Crystal, System, Method, Remark, Result
an O vacancy holding two H in amorphous Ga-Zn oxide (Ga:Zn = 5:1), mean over sites, DFT-HSE06, a learned potential made the glass; not checked against measurements; the RPA puts such levels lower in energy, "(2+/0) thermodynamic transition level below the conduction band edge 0.12 eV; energy of the conduction band minimum relative to the (+2/0) transition level, after any downhill hop at each charge 0.26 eV"
N occupying the oxygen site in a-InGaZnO₄ cooled from the melt at 3 K/ps, "O site, original bond lengths 1.97 Å (Zn) and 2.10, 2.27, 2.45 Å (In)", DD-PBE0, "a learned potential made the glass; not checked against measurements, and a related check on crystals missed; one site in one model", (+/-) thermodynamic transition level below the conduction band edge 1.23 eV; (+/-) thermodynamic transition level above the valence band edge 2.27 eV
O₂_i molecule in a-In-Ga-Zn-O at an In:Ga:Zn atomic ratio of 5:1:3, averaged over sites bordering voids, HISS, "a learned potential made the glass; not checked against measurements, and a related check on crystals missed", (0/-) thermodynamic transition level below the conduction band edge 0.96 eV; (-/2-) thermodynamic transition level below the conduction band edge 0.54 eV
Cl on O's site in amorphous In-Ga oxide (In:Ga = 1:2), "at an O site originally bonded to Ga at 1.88 Å, Ga at 1.94 Å, Ga at 2.03 Å, Ga at 2.07 Å", HSE06 (relaxed in HSE06), a learned potential made the glass; not checked against measurements; one site in one model; includes a lasting rearrangement of the glass, (+/-) thermodynamic transition level below the conduction band edge -0.51 eV
F on O's site in amorphous In-Ga-Zn oxide (In:Ga:Zn = 1:3:6), "at an O site originally bonded to Zn at 1.97 Å, Zn at 1.97 Å, Zn at 1.98 Å, Zn at 2.07 Å", HSE06 (relaxed in HSE06), "a learned potential made the glass; not checked against measurements; one site in one model; the ion has left its site, so it's more like an interstitial near a neutral vacancy", (+/-) thermodynamic transition level below the conduction band edge -0.37 eV
N on O's site in amorphous In-Ga-Zn oxide (In:Ga:Zn = 3:1:1), "at an O site originally bonded to Ga at 1.87 Å, In at 2.18 Å, In at 2.25 Å, In at 2.30 Å", DFT-r2SCAN, "a learned potential made the glass; not checked against measurements, and a related check on crystals missed; a single hole may be bound too weakly; one site in one model", (+/0) thermodynamic transition level below the conduction band edge 0.95 eV; (0/-) thermodynamic transition level below the conduction band edge 0.70 eV; (+/0) thermodynamic transition level above the valence band edge 0.19 eV; (0/-) thermodynamic transition level above the valence band edge 0.44 eV
N on O's site in amorphous Ga-Zn oxide (Ga:Zn = 1:5), "at an O site originally bonded to Ga at 1.80 Å, Zn at 1.89 Å, Zn at 1.98 Å", DD-PBE0, "a learned potential made the glass; not checked against measurements, and a related check on crystals missed; a single hole may be bound too weakly; one site in one model", (+/0) thermodynamic transition level below the conduction band edge 1.97 eV; (0/-) thermodynamic transition level below the conduction band edge 0.61 eV; (+/0) thermodynamic transition level above the valence band edge 1.61 eV; (0/-) thermodynamic transition level above the valence band edge 2.97 eV
Ge on B's site beside a vacancy of N in free-standing monolayer h-BN, -, DFT-HSE06, the conduction band edge is a weakly bound state; such values missed their lab check, (2+/+) thermodynamic transition level below the conduction band edge 6.77 eV; (+/0) thermodynamic transition level below the conduction band edge 4.86 eV; (0/-) thermodynamic transition level below the conduction band edge 0.83 eV
N_O defect in a-In-Ga-Zn-O with a cation ratio of In:Ga:Zn = 1:3:2, "first coordination shell of the O site before defect formation: Ga 1.79 Å, Zn 1.94 Å, Zn 2.10 Å, In 2.41 Å", DFT-r2SCAN, "a learned potential made the glass; not checked against measurements, and a related check on crystals missed; a single hole may be bound too weakly; one site in one model", (0/-) thermodynamic transition level below the conduction band edge 0.64 eV; (0/-) thermodynamic transition level above the valence band edge 0.99 eV
oxygen interstitial (O_i) in a-In-Ga-Zn-O with In:Ga:Zn = 1:1:2, "at a site where it rests at charge 0 as a peroxide ion, with O bonded to Ga at 2.13 Å, Zn at 2.16 Å, In at 2.22 Å, and O bonded to Ga at 1.91 Å, Zn at 2.10 Å, Zn at 2.11 Å", HSE06 (relaxed in HSE06), "a learned potential made the glass; not checked against measurements, and a related check on crystals missed; the RPA puts such levels lower in energy; one site in one model; includes a lasting rearrangement of the glass", (0/2-) thermodynamic transition level below the conduction band edge 0.91 eV
an O vacancy holding one H in amorphous In-Ga-Zn oxide (In:Ga:Zn = 1:2:1), mean over 7 sites with 1 In + 2 Ga around the site, DFT-HSE06, "a learned potential made the glass; not checked against measurements; the RPA puts such levels lower in energy; some of its traps are shallow in r2SCAN, and may ionise in a larger cell", "(+/-) thermodynamic transition level below the conduction band edge -0.50 eV; energy of the conduction band minimum relative to the (+1/-1) transition level, after any downhill hop at each charge -0.62 eV"
N_O defect in a-In-Ga-Zn-O with a cation ratio of In:Ga:Zn = 2:1:1, "O site, original bond lengths 1.94 Å (Zn) and 2.12, 2.14, 2.19 Å (In)", HSE06 (relaxed in HSE06), "a learned potential made the glass; not checked against measurements, and a related check on crystals missed; one site in one model", (0/-) thermodynamic transition level below the conduction band edge 1.22 eV; (0/-) thermodynamic transition level above the valence band edge 1.21 eV